formula & symmetry & method & result \\
\hline
Y$_{3}$Mg$_{4}$Rh$_{4}$ & Immm, #71 & r2SCAN & zz component of the Mg electric-field-gradient tensor in its principal axis system -0.94 ×10²¹ V/m²; Mg quadrupolar asymmetry parameter η$_{Q}$ 0.39; absolute value of eQV_zz/h at the magnesium nucleus 4.53 MHz; position of the highest-frequency peak in the magnesium NQR spectrum 1.32 MHz \\
K2BaCdBi2 & Pmc21 & r2SCAN+rVV10 & zz component of the Ba electric-field-gradient tensor in its principal axis system 4.37 ×10²¹ V/m²; Ba quadrupolar asymmetry parameter η$_{Q}$ 0.02; absolute value of eQV_zz/h at the barium nucleus 24.9 MHz; position of the highest-frequency peak in the barium NQR spectrum 12.5 MHz; zz component of the Cd electric-field-gradient tensor in its principal axis system -4.18 ×10²¹ V/m²; Cd quadrupolar asymmetry parameter η$_{Q}$ 0.72 \\
TmRhIn & P$\bar{6}$2m, #189 & r2SCAN & G 32.0 GPa; Young's modulus (Y) 87.8 GPa; transverse contraction ratio 0.37; ρ 10.5 g/cm3; hydrostatic bulk modulus 111 GPa; Ranganathan–Ostoja-Starzewski anisotropy index 0.65 \\
YSbS & P4/nmm, #129 & r2SCAN & zz component of the S electric-field-gradient tensor in its principal axis system -3.83 ×10²¹ V/m²; S quadrupolar asymmetry parameter η$_{Q}$ 0.00; absolute value of eQV_zz/h at the sulfur nucleus 6.43 MHz; position of the highest-frequency peak in the sulfur NQR spectrum 3.21 MHz \\